Calculated properties

Compound	System	Theory	Remark	Adsorbed-product state energy with respect to the isolated reactants [eV]
(-111) facet of monoclinic HfO2 bearing 2.3 terminal and 2.3 bridging hydroxyl (OH) groups per square nanometer	reaction MoOCl4 → MoOCl3* + Cl*, A = 1.31 nm² per cell	r2SCAN+rVV10	not checked against measurements; other bonds change too	-2.80